First-principles data

- In2Sn2BiSb (space group No. 115): r2SCAN+D3(BJ) (remark: doubtful: it includes the strain energy of another functional's geometry) formation energy referenced to the F-43m phases of InSnBi and InSnSb -1.695 meV per atom
- In4Sn4BiSb3 (space group No. 215): rMS-RPBEl (remark: doubtful: the cell and its end members may not have kept one structure) formation energy referenced to the F-43m phases of InSnBi and InSnSb 0.064 meV per atom